First-principles data

ordered Ge0.75Sn0.25 [C2/m] | PBE (remark: without LO-TO splitting) | highest phonon wavenumber at q = 0 (without LO–TO splitting) 254 1/cm
TaVN2 [P-6m2], under 12 GPa pressure | r2SCAN | lattice parameter along the a axis 2.824 Å | cell parameter along the c axis 5.475 Å | calculated density 11.41 g/cm^3 | mean nearest-neighbor separation 2.104 Å | minimum first-shell coordination distance d_min of N 2.077 Å | maximum distance from N to its first-shell neighbors 2.182 Å
W2MoCrC4 [Pmm2], ε_biax = -1.5% in the (001) plane | MACE-MPA-0 (machine-learned potential) | volume 9.7 Å³ per atom
double perovskite Sr2AlTaO6 [Fm-3m] | LDA | calculated smallest direct gap 3.492 eV